Compound, Space group, System, Functional, Index of refraction n(λ → ∞) at the independent-particle level, Δn(ω→0) in the IPA
rhombohedral MoMg3O6, "R3, No. 146", "gap: HSE06, wavelength: 589, thickness: 500", "r²SCAN with independent particles and HSE06's gap, at long wavelengths", 2.12, 0.031
trigonal MgGe2As2S2, "P-3m1, No. 164", "gap: HSE06, wavelength: 589, thickness: 500", "r²SCAN+rVV10 with independent particles and HSE06's gap, at long wavelengths", 2.90, 0.152